DFT results

Crystal & Method & Specific interface energy γ_i [J m-2] \\
\hline
interface between Nb4N5 and O-terminated diamond(100) & DFT (r2SCAN) & -3.43 \\
interface between RhPb2 and 6H-SiC(000-1) & DFT (r2SCAN) & 1.06 \\
interface between Hf5Ga3 and H-terminated diamond(111) & DFT (r2SCAN) & 0.56 \\
W on ZnS(001) & DFT (r2SCAN) & 2.02 \\
interface between Lu3Si5 and AlSb(001) & DFT (r2SCAN) & 0.55 \\
interface between TaSi2 and BeTe(110) & DFT (r2SCAN) & 1.53 \\
interface between TiPt3 and 4H-SiC(0001) & DFT (r2SCAN) & 1.01 \\
interface between TiNi3 and AlN(000-1) & DFT (r2SCAN) & 2.12 \\
Gd3Si5 on Si(001), with segregated Mg & DFT (r2SCAN) & 1.06 \\
YPd3 on N-terminated diamond(110) & DFT (r2SCAN) & 5.18 \\
interface between WB and c-BN(110) & DFT (r2SCAN) & 4.20 \\
interface between MgAg and AlGaN2(0001) & DFT (r2SCAN) & 1.07 \\
PdAs2 on Ge(001) & DFT (r2SCAN) & 0.80 \\
interface between ZrGe2 and SiGe(100) & DFT (r2SCAN) & 1.02 \\
interface between TaGe2 and c-BN(001) & DFT (r2SCAN) & 4.07 \\
interface between IrGa and 4H-SiC(0001) & DFT (r2SCAN) & 1.00 \\